DFT results

SnSbSe (space group P3m1)
functional: r2SCAN+rVV10
remark: without spin-orbit coupling
calculated band gap: 0.0 eV

LiMgGa (space group Pnma)
functional: r2SCAN meta-GGA
ratio of the second-greatest to the greatest of the three principal plasma energies: 0.90
share of sunlight that a flat surface absorbs: 34 %
transmittance of daylight through a film 10 nm thick: 11 %
plasmonic quality −ε1/ε2 at 300 nm: 1.83
reflectance at 300 nm: 76 %
contrast of the reflectance between polarisations at 300 nm: 6 points

Sr<sub>4</sub>Ni<sub>3</sub>H<sub>12</sub> (space group Im-3m)
functional: r2SCAN meta-GGA
remark: the magnetic order is undecided
largest atomic moment: 0.25 μB
magnetisation: 0.00 T
size of the spin polarisation at Fermi level: 1 %
lead of parallel spins over the best other order: 2 meV per magnetic atom

Pt<sub>6</sub>AsTe<sub>3</sub> (space group R3m)
functional: r2SCAN meta-GGA
energy of formation: -0.3 eV/atom